We ran HISS on Mg on Si's site next to a vacancy of N in beta-Si3N4 [P63/m] (on the N site with 3 Si neighbours at a mean 1.74 Å, net spin 1 μB at charge -2 and 0 μB at charge -3) (remark: the pair isn't bound at some charges; such barriers missed their lab check, and real ones can be far lower) and found that its classical thermal barrier for electron capture from the 1D configuration-coordinate model, starting charge state -2 is 0.02 eV and its Marcus barrier for electron capture in charge state -2 is 0.02 eV.

We ran DFT (r2SCAN) on a Zn atom (bonded to 3 O at 1.84 to 1.94 Å) in amorphous InGaZnO4 (cooled at 270 K/ps) (defect-free, quenched sample 2) (remark: such values missed their lab check; a learned potential made the glass) and found that its zinc-67 quadrupolar coupling C_Q is 47.6 MHz and its η (EFG) is 0.51.

When the point defect Ni_{Ge} in diamond-cubic germanium [Fd3̄m] (net magnetization 1 μB (q = -1), 2 μB (q = -2)) is calculated with r2SCAN + one-dimensional multiphonon theory with HSE06 coupling (remark: the spin is unsure; other routes probably dominate; such values missed their lab check badly, and real capture can be far faster), the electron-capture cross section of the -1 charge state at room temperature, direct multiphonon process is 8.4e-18 cm².

When the As–Ir pair (neutral atoms, isolated) (zero of energy at infinitely separated atoms, lowest electronic state obtained) is calculated with scalar-relativistic r2SCAN (remark: not checked against measurements), the interatomic potential at 0.8 Å is 516.7 eV and the interatomic potential at 0.9 Å is 316.3 eV.

When an In atom (bonded to 6 O at 2.04 to 2.49 Å) in a-In-Zn-O (cation ratio In:Zn = 5:1) (non-defective cell, melt-quench realization 1) is calculated with HSE06 on r2SCAN geometries (remark: such values missed their lab check, which had only other elements; a learned potential made the glass), the C_Q (e²qQ/h) of ¹¹⁵In is 251 MHz.

We ran ωB97M-V//ωB97X-D3(BJ) on the gas-phase dissociation SnH3F⁺ (rearranged) → SnH2F + H⁺ (remark: not checked against measurements) and found that its dissociation energy D_0 is 7.54 eV.

When Cl on O's site in monoclinic ZrO2 [P21/c] (charge -1, on the O site with 3 Zr at 2.05 to 2.16 Å, atom: Zr with 6 O at 2.14 to 2.25 Å and 1 Cl at 2.44 Å, 2.4 Å from the defect) is calculated with DFT (r2SCAN), the ground-state Bader charge of Zr is 2.31 e and the shift in the QTAIM atomic charge of Zr from its value in the defect-free crystal is -0.35 e.

When an isolated slab of 8 cation layers cleaved from bulk α-Al₂O₃ (corundum, R3̄c) along the (0001) plane (1 adsorbed NH₃ per face per 20 Å² surface unit cell, indices based on a 4.8 × 4.8 × 13.0 Å unit cell) is calculated with one-shot HSE06 on r2SCAN+rVV10 orbitals and geometries (remark: not checked against measurements), the γ_surf (mean of both faces, relative to the crystal and free NH3 at 0 K) is 0.87 J/m2, the E − E(bulk R3̄c corundum + free NH₃) at 0 K is 133.1 meV per cation and the adsorption energy per NH₃ relative to the bare film (negative if favorable) is -1.062 eV.

We ran ωB97M-V/SMD//B3LYP-D4 with no outer waters on [TaO(C₂H₄NO₂)(OH)₂(H₂O)](aq) (distorted octahedral, singlet, ligand bound by 1 amine N and 1 carboxyl O; ligand, in any protonation state: glycinate) and found that its IAO charge on Ta is 1.88 e, its intrinsic atomic orbital charge on the glycinate ligand is -0.39 e, its total IAO partial charge of the H₂O ligand is 0.14 e, its intrinsic atomic orbital (IAO) partial charge of the oxo ligand is -0.78 e, its IAO charge per coordinated OH group (avg.) is -0.42 e and its intrinsic atomic orbital (IAO) charge of the most positive hydrogen is 0.435 e.

When lithium- and gallium-codoped wurtzite ZnO, with 8.33% and 8.33% of cation sites occupied, respectively (fully relaxed, single Zn₄₀Li₄Ga₄O₄₈ SQS) is calculated with r2SCAN+rVV10, the effective number of nearest neighbors of O is 3.9 and the d_mean(O), bond length is 1.952 Å.

We ran DFT (r2SCAN) on H_i in a-In-Ga-Zn-O (In:Ga:Zn = 1:2:1) (simulation cell of 171 atoms, sample ID 7, Fermi level at the conduction band bottom, energies vs. ½H₂) (remark: a learned potential made the glass; not checked against measurements; includes a lasting rearrangement of the glass) and found that its lowest formation energy over all sites for a hydroxyl next to two trapped electrons at charge -1 is 0.59 eV.

When polar Pca2₁ ZrO₂ containing Sr on 3.12% of cation sites together with compensating O-site vacancies on 1.56% of O sites (biaxially strained (-2%) (001) film, single Zr₃₁SrO₆₃ SQS, coherent polarization reversal, O-crossing path through Pbcm (cation planes traversed)) is calculated with DFT (r2SCAN) (remark: the same calculation in r2SCAN+rVV10 missed its lab check; real films switch at far lower fields), the intrinsic coercive field for forward switching, from the steepest slope of the energy path is 15.9 MV/cm and the E_c (intrinsic, max. path slope, backward) is 17.4 MV/cm.

When the dissociative attachment of a free electron to ZrClBr (gas phase, products ZrBr⁻ and Cl) is calculated with r2SCAN-D4//ωB97X-D3(BJ) (remark: not checked against measurements), the E_th (thermochemical, 0 K) is 4.34 eV.

We ran r2SCAN+rVV10//rev-vdW-DF2 on CH₃C(O)CHC(O)CHO* + O* -> CH₃C(O)CHC(O)CO* + OH* on Cu (111) (remark: the same calculation in rev-vdW-DF2 missed its lab check; the barrier may be too low, as DFT didn't follow the whole path) and found that its activation energy relative to the separately adsorbed reactants is 1.31 eV.

When the gas-phase reaction Ti(NEt2)4 + NH3 → Ti(NH2)(NEt2)3 + HNEt2 is calculated with transition-state theory on ωB97M-V//PBE0-D3(BJ) (remark: not checked against measurements; the barrier from the reactants' complex may be much higher), the log10(k_obs/s⁻¹) under pseudo-first-order conditions, 100 Pa co-reactant, 200 °C is -6.2, the log10(k_obs/s⁻¹) under pseudo-first-order conditions, 100 Pa co-reactant, 300 °C is -4.8 and the log10(k_obs/s⁻¹) under pseudo-first-order conditions, 100 Pa co-reactant, 400 °C is -3.8.

When a Si dangling bond (backed by three Si, a model of the Pb1 centre) with added F near the interface of Si₄O₅N₂/Si(001) interface (z = 1.1 Å into Si, with z = 0 at interface 2) is calculated with HISS (remark: one site in one model; the site was built around H, so may be tight; a lower structure may be missing; not checked against measurements), the E(products) − E(reactants) for passivation by atom exchange with molecular F₂, with ε_F at silicon midgap is -4.79 eV and the defect passivation energy with HF as the reactant and 1/2 H₂ as the byproduct (Fermi energy at the center of the silicon bandgap, negative if exothermic) is -1.74 eV.

We ran r2SCAN+rVV10 on SiH3(NEt2) adsorbed on Ru(0001), with a full layer of H in fcc hollows (coverage 0.99 × 10¹⁴ cm⁻², molecular state) and found that its surface deformation energy is 1.74 eV, its adsorbate distortion energy is 1.74 eV, its adsorbate-slab interaction energy, excluding deformation energies is -4.23 eV and its E_c^nl contribution to E_ads is -0.68 eV.

When the B–N pair (neutral atoms, isolated) (lowest-energy electronic solution found) is calculated with scalar-relativistic r2SCAN, the HOMO eigenvalue at an interatomic distance of 0.6 Å is -5.41 eV, the HOMO eigenvalue at an interatomic distance of 0.7 Å is -6.88 eV, the HOMO eigenvalue at an interatomic distance of 0.8 Å is -7.05 eV, the HOMO eigenvalue at an interatomic distance of 0.9 Å is -7.43 eV, the HOMO eigenvalue at an interatomic distance of 1 Å is -8.09 eV and the HOMO eigenvalue at an interatomic distance of 1.1 Å is -8.52 eV.

We ran LAK on B2 Mg₀.₅Hg₀.₅ (r2SCAN lattice parameters and atomic positions) and found that its areal ballistic conductance for transport normal to the (001) plane is 0.890 ×10¹⁵ S/m², its areal ballistic conductance for transport normal to the (110) plane is 0.947 ×10¹⁵ S/m² and its areal ballistic conductance for transport normal to the (111) plane is 0.988 ×10¹⁵ S/m².

When near-interfacial C-site Si in the SiO₂/4H-SiC(112̄0) system (on the 4H-SiC side, 2.0 Å from interface 2, site with 4 Si nearest neighbors) is calculated with hybrid DFT (HSE06) (remark: one site in one model), the total spin magnetisation in charge state -1 is 1 μB, the shortest bond length of the Si atom, to Si, charge state -1 is 2.174 Å, the intrinsic atomic orbital charge, Si atom, q = -1 is -0.14 e and the highest Hirshfeld atomic spin density, on Si, q = -1 is 0.22 μB.

When the point defect B_{O} in HfO₂ (hafnia) [Pca2₁] (site 4a (3 Hf, 1 O neighbours, ⟨d⟩ = 2.21 Å), growth regime that favours it most, Δμ(B) = -1.57 eV, Δμ(O) = -5.64 eV) is calculated with r2SCAN with HSE06 band edges (remark: an unsure finite-size correction; not checked against measurements), the formation energy in the +5 charge state with the Fermi level at the valence band maximum is -12.87 eV and the midgap formation energy is 2.34 eV.

We ran LAK on r2SCAN geometries on an O atom (bonded to 1 In and 3 Zn; 2.80 Å from the defect) at an O vacancy holding one H (charge +1; as H on metal; the missing O was bonded to 4 Zn; nearest metals Zn at 1.8 Å, Zn at 1.8 Å, Zn at 2.4 Å, Zn at 2.9 Å and Zn at 3.1 Å) in a-In-Zn-O (cation ratio In:Zn = 1:5) (remark: such values missed their lab check; a learned potential made the glass; the sign means little, as η is near 1) and found that its nuclear quadrupole coupling constant C_Q of ¹⁷O is 1.05 MHz.

We ran r2SCAN+rVV10 on the etch step (*O)3Si(CH3) + O(g) → (*O)3Si(CH2•) + OH(g) (O• taking H) on α-cristobalite SiO₂(101) with 4.9 single Si-OH groups per nm² (A = 1.63 nm² per surface cell) and found that its zero-point correction to the activation barrier from the adsorbed state is -0.09 eV, its ΔZPE of the transition state relative to the separated reactants is -0.07 eV, its ΔZPE of adsorption before reaction is 0.02 eV and its ΔE_ZPE for the reaction, from isolated reactants to isolated products is -0.14 eV.

We ran PBEsol on r2SCAN geometries on amorphous Cu₅₀Zr₅₀ with one Cu atom replaced by Ir (averaged over sites) (remark: the same calculation in r2SCAN missed its lab check; a learned potential made the glass; sites were chosen for an easy hop of the host's atom) and found that its Q − Q_self for the vacancy hop, with Cu as the self-diffusing atom (barrier difference less binding) is 0.06 eV.